First-principles data

crystal  method  remark  Cahill-Pohl minimum thermal conductivity at 300 K [W/(m K)]  Cahill-Pohl minimum thermal conductivity at high temperature [W/(m K)]  longitudinal speed of sound [km/s]  transverse speed of sound [km/s]
amorphous Ti0.74Nb0.2Bi0.06O2.07  r2SCAN+rVV10  a learned potential made the glass  1.1  1.3  5.84  3.09